Calculated properties

PBEsol (partly with r2SCAN force constants) + T-matrix and Boltzmann transport predicts that Cd on Si's site in 4H-SiC (space group P63mc) (4H polytype, hexagonal (h) Si site, charge -2, no free-carrier scattering, 1e20 defects/cm³) (remark: the same calculation in r2SCAN missed its lab check on dopants that give free carriers; the defect's scattering is probably a little low; from a small supercell, whose images affect the defect strongly) has a phonon thermal conductivity normal to the c-axis at room temperature of 159 W/mK and a c-axis lattice thermal conductivity κ$_{L}$ at room temperature of 139 W/mK.